Simulation summary

## the gas-phase reaction Mo(O)HCl2 → MoOCl + HCl
transition-state theory on CCSD(T)//PBE0-D3(BJ) results
remark: not checked against measurements; the saddle lies below the separated products; a large T1 diagnostic; the program warned about an electronic state; the products need a change of spin
log10[k∞(200 °C)/s⁻¹]: -10.8
log10[k∞(300 °C)/s⁻¹]: -6.5
log10[k∞(400 °C)/s⁻¹]: -3.4